When Ru2TaGe (space group I4/mmm, no. 139) is calculated with r2SCAN+rVV10 (remark: the magnetic order is undecided), the net moment is 0.23 μB/atom. When a Ga atom occupying a Si lattice site (Ga_Si) in MgCdSi2P4 (space group I-4, no. 82) is calculated with the study of a defect (r2SCAN, against HSE06's band edges, with one trapped carrier's self-interaction removed), the defect's formation energy in mid-gap, under the growth that favours it is 0.63 eV and the defect's formation energy in mid-gap on its cheapest site, under the growth that favours it is 0.63 eV. When Cu2InGaO4 (space group P-3m1, no. 164) is calculated with HSE06, the volume is 12.3 Å³/atom. We ran r²SCAN on a neutral missing Te atom (V_Te) in Sc6GeTe5 (space group C2/m, no. 12) (Te-rich limit) and found that its defect formation energy is 3.91 eV. When Ba4Hf3TiO12 (space group Im-3m) is calculated with r2SCAN+rVV10, the bulk modulus is 178 GPa. When a LaCo2Ge2(105) slab (space group I4/mmm, no. 139) is calculated with r²SCAN, the work function is 3.40 eV. We ran r²SCAN on Ta5Al3C (space group P63/mcm, no. 193) and found that its shear modulus is 132 GPa and its Young's modulus is 323 GPa. We ran r²SCAN on Sc5Se4 (space group I4/m, no. 87) (remark: the magnetic order is undecided) and found that its net moment is 0.00 μB/atom. When AcGaO3 (space group Pm-3m, no. 221) is calculated with r²SCAN, the net moment is 0.00 μB/atom. When ZnPbSbAs (space group Cc, no. 9) is calculated with r2SCAN+rVV10, the bulk modulus is 51 GPa. When a Ti2TcOs(110) slab (space group Fm-3m, no. 225) is calculated with r2SCAN+rVV10, the work function is 4.64 eV. When the (010) surface of HfZrRh2 (space group Cmcm) is calculated with r²SCAN, the adsorption energy of H by r2SCAN is -0.678 eV. When an Y7RhV8O32(102) slab (space group I-4, no. 82) is calculated with r²SCAN (remark: may be polar), the surface energy is 0.92 J/m2. When beta-Zn2V2O7 (space group C2/m) is calculated with G₀W₀@r2SCAN, the calculated band gap by G0W0 is 3.77 eV. We ran r²SCAN on YNi5Si3 (space group Pnma, no. 62) and found that its calculated band gap is 0.00 eV. We ran r2SCAN+rVV10 on Rb4Zn3F10 (space group I4/mmm) and found that its calculated band gap is 4.83 eV.